First-principles data

Crystal & Case & Method & Remark & Result \\
\hline
a-SiO2 with 4.1 surface OH sites per nm² & band of the Si-O stretch of O bonded to Ru and Si (the lower in wavenumber of 2 such; one mode per cell) at the reacting site after the step O-H* + O-Ru(EtCp)* → (O)2Ru* + EtCpH (earlier: Ru(EtCp)(dmpd) binds at O-H and loses dmpd as Hdmpd; dmpd = 2,4-dimethylpentadienyl), 1.5 nm² cell & PBEsol & not checked against measurements; one small patch, and a learned potential made the glass; the product may have lower forms & infrared intensity (per cell, field normal to the surface) 19 km/mol \\
hydroxylated monoclinic HfO2(-111) slab carrying 2.3 bridging and 2.3 terminal OH groups per square nanometer & band of the antisymmetric Hf-O stretch of O bonded to three Hf and Mo (mixed with the Mo-O stretch of OH bonded to Hf and Mo; the 3rd highest in wavenumber of 3 such; one mode per cell) at the reacting site after the step O-MoF5* + H2O → O-MoF4(OH)* + HF (earlier: MoF6 binds at O-H and loses F as HF), 1.3 nm² cell & r²SCAN+rVV10 & not checked against measurements; other bonds also changed, which the equation doesn't show; the product may have lower forms; less sure, as it couples to atoms that were held & infrared intensity (per cell, field normal to the surface) 17 km/mol \\
hydroxylated α-Al2O3(0001) with a bridging OH density of 15.3 nm⁻² & band of the Al-O stretch of OH bonded to two Al (one mode per cell) at the reacting site after the step O-H* + RuCp2 → O-Ru(C5H5)* + CpH, 1.4 nm² cell & PBEsol & not checked against measurements; the product may have lower forms; less sure, as it couples to atoms that were held & infrared intensity (per cell, field normal to the surface) 0.2 km/mol \\
a-InGaZnO4 with 6.9 surface OH sites per nm² & band of the bend of OH bonded to Ga (the higher in wavenumber of 2 such; one mode per cell) at the reacting site after the step O-H* + O-AlMe2* → (O)2AlMe* + CH4 (earlier: AlMe3 monomer binds at O-H and loses Me as CH4), 1.2 nm² cell & PBEsol & not checked against measurements; one small patch, and a learned potential made the glass; another conformer than in r2SCAN+rVV10; the product may have lower forms & infrared intensity (per cell, field normal to the surface) 21 km/mol \\
clean Ru(0001) & band of the symmetric C-H stretch of CH2 bonded to O and Ru (one mode per cell) at the reacting site after the step OMe* → H2C=O* + H* (earlier: OMe is adsorbed alone), 1.0 nm² cell & rev-vdW-DF2 & not checked against measurements; the product may have lower forms & infrared intensity (per cell, field normal to the surface) 6.5 km/mol \\
β-Si3N4(0001) with 6.0 NH2 and 6.0 NH per nm² & band of the Si-N stretch of NH2 bonded to Hf and Si (the lower in wavenumber of 2 such; one mode per cell) at the reacting site after the step N-H* + N-HfCl3* → (N)2HfCl2* + HCl (earlier: HfCl4 binds at N-H and loses Cl as HCl), 1.5 nm² cell & PBEsol & not checked against measurements; another conformer than in r2SCAN+rVV10; the product may have lower forms; less sure, as it couples to atoms that were held; rough, from few k-points & infrared intensity (per cell, summed over both in-plane directions) 180 km/mol \\
clean Mo(110) & band of the O-C stretch of CH3 bonded to O (one mode per cell) at the reacting site before the step OMe* + H* → MeOH (earlier: MeOH dissociates at a bond to H), 1.1 nm² cell & rev-vdW-DF2 & not checked against measurements & infrared intensity (per cell, field normal to the surface) 46 km/mol \\
H/Si(110) (H-capped everywhere but the reacting site) & band of the torsion of SiH bonded to Ge (mixed with the bend of H bonded to two Si; one mode per cell) at the reacting site after the step SiH2Cl* → SiH* + HCl(g) (at two bonded surface atoms (Ge-SiH2Cl and Ge-H)), 1.3 nm² cell & r²SCAN+rVV10 & not checked against measurements; the product may have lower forms & infrared intensity (per cell, field normal to the surface) 1.7 km/mol \\